First-principles data

Task: estimate the r²SCAN + T-matrix and Boltzmann transport result for a substitutional Sc impurity at the Zn site in wurtzite OZn (charge state +1, free-carrier scattering neglected, directionally averaged) (remark: this method missed its lab check on dopants that give free carriers; the defect's scattering is probably a little low).
Answer: threshold defect concentration (lowering the lattice thermal conductivity at 300 K by 10%) 6e+19 cm⁻³ and threshold defect concentration (lowering the lattice thermal conductivity at 300 K by 50%) 9.8e+20 cm⁻³